With r²SCANh, we obtain for tetragonal Pt2SSe (P-4m2) a net magnetic moment μ of 0.0 μB/atom.

Calculations on orthorhombic ClNSi (Pca2_1) with r²SCAN+D4 yield a net magnetic moment μ of 0.0 μB/atom.

Calculations on hexagonal BCa3O3P (P6_3/mmc) with r²SCAN+rVV10 yield a net magnetic moment μ of 0.0 μB/atom.

With r2SCAN meta-GGA, we obtain for orthorhombic MgSnSr (Pnma) a net magnetic moment μ of 0.0 μB/atom.

With r2SCAN meta-GGA, we obtain for SrCu3Si2 (C2/m) a net magnetic moment μ of 0.0 μB/atom.

With r2SCAN meta-GGA, we obtain for tetragonal CuGa5Se8 (P-42m) a net magnetic moment μ of 0.0 μB/atom.

With r2SCAN meta-GGA, we obtain for orthorhombic Nd2Pt8Si (Amm2) (remark: 4f moments left out) a net magnetic moment μ of 0.0 μB/atom.

Calculations on tetragonal La4SrTe5 (I4/m) with r²SCAN+rVV10 yield a net magnetic moment μ of 0.0 μB/atom.

With r2SCAN meta-GGA, we obtain for monoclinic IrLaMg3 (P2_1/m) a net magnetic moment μ of 0.0 μB/atom.

With r2SCAN meta-GGA, we obtain for Sr5Sn3 (P63/mcm) (remark: the magnetic order is undecided) a net magnetic moment μ of 0.1 μB/atom.

With r2SCAN meta-GGA, we obtain for orthorhombic LaNi5Si2 (Immm) a net magnetic moment μ of 0.0 μB/atom.

Calculations on cubic rubidium hexaiodostannate(IV) with r2SCAN meta-GGA yield a net magnetic moment μ of 0.0 μB/atom.

Calculations on hexagonal mercury oxide with HSE06+D3 yield a net magnetic moment μ of 0.0 μB/atom.

Calculations on triclinic Mn5O8V (P-1) with r²SCAN+U (remark: the magnetic order is undecided) yield a net magnetic moment μ of 0.3 μB/atom.

Calculations on RbSnS3 (P-1) with r²SCAN+rVV10 yield a net magnetic moment μ of 0.0 μB/atom.

Calculations on orthorhombic Er3Te2Tl (Immm) with r²SCAN+rVV10 (remark: 4f moments left out) yield a net magnetic moment μ of 0.0 μB/atom.

With r2SCAN meta-GGA, we obtain for hexagonal molybdenum mononitride (P6_3/mmc) a net magnetic moment μ of 0.0 μB/atom.

Calculations on orthorhombic BiLaSn (Cmcm) with DFT (PBEsol) yield a net magnetic moment μ of 0.0 μB/atom.

Calculations on tetragonal GaGeMn2 (I4mm) with r2SCAN meta-GGA yield a net magnetic moment μ of 0.0 μB/atom.

With r2SCAN meta-GGA, we obtain for Cr3Si-type PtV3 a net magnetic moment μ of 0.0 μB/atom.

Calculations on telluronevskite (Bi3Se2Te) (P-3m1) with r²SCAN+rVV10 yield a net magnetic moment μ of 0.0 μB/atom.

With vdW-DF-cx, we obtain for rhombohedral Bi2CaTe4 (R-3m) a net magnetic moment μ of 0.0 μB/atom.

Calculations on Y2GaN3 (C2/c) with r2SCAN meta-GGA yield a net magnetic moment μ of 0.0 μB/atom.

With HSE06 hybrid DFT, we obtain for monoclinic O8SnTi3 (P2/m) a net magnetic moment μ of 0.0 μB/atom.

Calculations on SrCo2Ge2 (I4/mmm) with DFT-LDA yield a net magnetic moment μ of 0.0 μB/atom.

Calculations on trigonal trimagnesium diarsenide with r2SCAN meta-GGA yield a net magnetic moment μ of 0.0 μB/atom.

With r2SCAN meta-GGA, we obtain for HoPt (Pnma) (remark: 4f moments left out) a net magnetic moment μ of 0.0 μB/atom.

With r2SCAN meta-GGA, we obtain for La3Cu3Sb4 (I-43d) a net magnetic moment μ of 0.0 μB/atom.

With r2SCAN meta-GGA, we obtain for monoclinic Al18Co5Ni3 (Cm) a net magnetic moment μ of 0.0 μB/atom.

With r²SCAN+rVV10, we obtain for tetragonal Bi4Sc5Te (I4/m) a net magnetic moment μ of 0.0 μB/atom.

With HSE06 hybrid DFT, we obtain for Cd2ZnS3 (Imm2) a net magnetic moment μ of 0.0 μB/atom.

With r2SCAN meta-GGA, we obtain for Na2Zn16Al (R3m) a net magnetic moment μ of 0.0 μB/atom.